Calculated properties

r2SCAN meta-GGA run on amorphous InGaZnO₄ (a-InGaZnO₄), O atom (bonded to 1 In, 1 Ga and 1 Zn; 2.95 Å from the defect) at interstitial H (charge +1; as a hydroxyl; nearest metals Zn at 2.3 Å, Zn at 2.4 Å, Zn at 2.5 Å, In at 2.5 Å and In at 2.7 Å) (remark: not checked against measurements; a learned potential made the glass; without the cell's charged background, about 0.2 eV higher per unit of positive charge; with the core hole its sign may differ) finished: O 1s XPS binding energy shift (initial-state approximation) referenced to the mean of all O sites in the defect-free film = -0.48 eV, initial-state chemical shift of the O 1s XPS binding energy from the same atom's defect-free value = 0.10 eV
r2SCAN meta-GGA run on a-InGaZnO (In:Ga:Zn = 5:1:6), O atom (bonded to 3 In and 1 Zn; 3.24 Å from the defect) at an O vacancy holding one H (charge -1; as H on metal; the missing O was bonded to 1 In, 1 Ga and 1 Zn; nearest metals In at 1.7 Å, In at 2.0 Å, In at 2.3 Å, Zn at 2.3 Å and Zn at 3.7 Å) (remark: not checked against measurements; a learned potential made the glass; the structure isn't a minimum in HSE06; metals trap two of the electrons, and in HSE06 such forms are almost never as stable as charge +1; without the cell's charged background, about 0.2 eV higher per unit of positive charge; with the core hole its sign may differ) finished: O 1s XPS binding energy shift (initial-state approximation) referenced to the mean of all O sites in the defect-free film = -0.21 eV, initial-state chemical shift of the O 1s XPS binding energy from the same atom's defect-free value = -0.09 eV
r2SCAN meta-GGA run on a-InGaZnO (In:Ga:Zn = 2:2:1), O atom (bonded to 3 Ga; 3.85 Å from the defect) at interstitial H (charge -1; as a hydroxyl; nearest metals Ga at 2.3 Å, In at 2.5 Å, In at 2.7 Å, In at 2.9 Å and Zn at 3.2 Å) (remark: not checked against measurements; a learned potential made the glass; metals trap two of the electrons, and in HSE06 such forms are almost never as stable as charge +1; without the cell's charged background, about 0.2 eV higher per unit of positive charge; with the core hole its sign may differ) finished: O 1s XPS binding energy shift (initial-state approximation) referenced to the mean of all O sites in the defect-free film = 0.75 eV, initial-state chemical shift of the O 1s XPS binding energy from the same atom's defect-free value = -0.02 eV
r2SCAN meta-GGA run on amorphous In-Ga-Zn oxide (In:Ga:Zn = 4:1:1), O atom (bonded to 2 In and 1 Ga; 2.70 Å from the defect) at interstitial H (charge +1; as a hydroxyl; nearest metals Ga at 2.4 Å, In at 2.7 Å, In at 2.7 Å, Ga at 2.9 Å and Ga at 3.1 Å) (remark: not checked against measurements; a learned potential made the glass; without the cell's charged background, about 0.2 eV higher per unit of positive charge; with the core hole its sign may differ) finished: O 1s XPS binding energy shift (initial-state approximation) referenced to the mean of all O sites in the defect-free film = 0.16 eV, initial-state chemical shift of the O 1s XPS binding energy from the same atom's defect-free value = 0.14 eV
r2SCAN meta-GGA run on amorphous InZnO_x (In/Zn = 2/1), O atom (bonded to 3 In and 1 Zn; 3.00 Å from the defect) at interstitial H (charge +1; as a hydroxyl; nearest metals Zn at 2.3 Å, In at 2.6 Å, In at 2.6 Å, Zn at 2.6 Å and In at 2.9 Å) (remark: not checked against measurements; a learned potential made the glass; without the cell's charged background, about 0.2 eV higher per unit of positive charge; with the core hole its sign may differ) finished: O 1s XPS binding energy shift (initial-state approximation) referenced to the mean of all O sites in the defect-free film = 0.46 eV, initial-state chemical shift of the O 1s XPS binding energy from the same atom's defect-free value = -0.14 eV
r2SCAN meta-GGA run on a-InGaZnO (In:Ga:Zn = 3:1:2), O atom (bonded to 1 In, 1 Ga and 1 Zn; 3.77 Å from the defect) at an O vacancy holding two H (charge +2; as one H on metal and a hydroxyl; the missing O was bonded to 2 In and 1 Ga; nearest metals Ga at 1.8 Å, In at 2.2 Å, In at 2.4 Å, Ga at 3.4 Å and Zn at 3.5 Å) (remark: not checked against measurements; a learned potential made the glass; without the cell's charged background, about 0.2 eV higher per unit of positive charge; with the core hole its sign may differ) finished: O 1s XPS binding energy shift (initial-state approximation) referenced to the mean of all O sites in the defect-free film = -0.07 eV, initial-state chemical shift of the O 1s XPS binding energy from the same atom's defect-free value = 0.27 eV
r2SCAN meta-GGA run on amorphous InGaO_x (In/Ga = 1/1), O atom (bonded to 3 In and 1 Ga; 3.30 Å from the defect) at interstitial H (charge +1; as a hydroxyl; nearest metals Ga at 2.3 Å, Ga at 2.3 Å, Ga at 2.5 Å, Ga at 2.9 Å and In at 3.2 Å) (remark: not checked against measurements; a learned potential made the glass; without the cell's charged background, about 0.2 eV higher per unit of positive charge; with the core hole its sign may differ) finished: O 1s XPS binding energy shift (initial-state approximation) referenced to the mean of all O sites in the defect-free film = -0.21 eV, initial-state chemical shift of the O 1s XPS binding energy from the same atom's defect-free value = 0.46 eV
r2SCAN meta-GGA run on amorphous In-Zn oxide (In:Zn = 5:1), O atom (bonded to 3 In; 2.32 Å from the defect) at an O vacancy (charge +2; the missing O was bonded to 4 In; nearest metals In at 2.1 Å, In at 2.2 Å, In at 2.4 Å, In at 2.8 Å and In at 3.6 Å) (remark: not checked against measurements; a learned potential made the glass; without the cell's charged background, about 0.2 eV higher per unit of positive charge; with the core hole its sign may differ) finished: O 1s XPS binding energy shift (initial-state approximation) referenced to the mean of all O sites in the defect-free film = 0.02 eV, initial-state chemical shift of the O 1s XPS binding energy from the same atom's defect-free value = -0.02 eV
r2SCAN meta-GGA run on amorphous In-Ga-Zn oxide (In:Ga:Zn = 1:3:6), O atom (bonded to 4 Zn; 3.56 Å from the defect) at an O vacancy (charge +2; the missing O was bonded to 1 Ga and 3 Zn; nearest metals Zn at 2.1 Å, Ga at 2.3 Å, Zn at 2.5 Å, Zn at 2.6 Å and Zn at 3.1 Å) (remark: not checked against measurements; a learned potential made the glass; includes a lasting rearrangement of the glass; without the cell's charged background, about 0.2 eV higher per unit of positive charge; with the core hole its sign may differ) finished: O 1s XPS binding energy shift (initial-state approximation) referenced to the mean of all O sites in the defect-free film = -0.12 eV, initial-state chemical shift of the O 1s XPS binding energy from the same atom's defect-free value = -0.23 eV
r2SCAN meta-GGA run on amorphous Ga₂O₃ (a-Ga₂O₃), O atom (bonded to 3 Ga; 2.88 Å from the defect) at interstitial H (charge -1; as H on metal; nearest metals Ga at 1.6 Å, Ga at 1.9 Å, Ga at 2.8 Å, Ga at 2.9 Å and Ga at 2.9 Å) (remark: not checked against measurements; a learned potential made the glass; usually not the lowest form at this charge; without the cell's charged background, about 0.2 eV higher per unit of positive charge; with the core hole its sign may differ) finished: O 1s XPS binding energy shift (initial-state approximation) referenced to the mean of all O sites in the defect-free film = 0.42 eV, initial-state chemical shift of the O 1s XPS binding energy from the same atom's defect-free value = -0.22 eV
r2SCAN meta-GGA run on amorphous InGaO_x (In/Ga = 1/2), O atom (bonded to 2 In and 1 Ga; 3.13 Å from the defect) at interstitial H (charge -1; as a hydroxyl; nearest metals Ga at 2.4 Å, In at 2.5 Å, In at 2.8 Å, Ga at 2.9 Å and Ga at 3.0 Å) (remark: not checked against measurements; a learned potential made the glass; it may ionize in a larger cell; metals trap two of the electrons, and in HSE06 such forms are almost never as stable as charge +1; without the cell's charged background, about 0.2 eV higher per unit of positive charge; with the core hole its sign may differ) finished: O 1s XPS binding energy shift (initial-state approximation) referenced to the mean of all O sites in the defect-free film = -0.32 eV, initial-state chemical shift of the O 1s XPS binding energy from the same atom's defect-free value = -0.40 eV
r2SCAN meta-GGA run on amorphous In-Ga-Zn oxide (In:Ga:Zn = 2:1:1), O atom (bonded to 1 In, 1 Ga and 1 Zn; 2.22 Å from the defect) at an O vacancy (charge +2; the missing O was bonded to 3 In and 1 Zn; nearest metals Zn at 2.1 Å, In at 2.2 Å, In at 2.8 Å, In at 2.9 Å and Ga at 3.1 Å) (remark: not checked against measurements; a learned potential made the glass; includes a lasting rearrangement of the glass; without the cell's charged background, about 0.2 eV higher per unit of positive charge; with the core hole its sign may differ) finished: O 1s XPS binding energy shift (initial-state approximation) referenced to the mean of all O sites in the defect-free film = 0.16 eV, initial-state chemical shift of the O 1s XPS binding energy from the same atom's defect-free value = 0.28 eV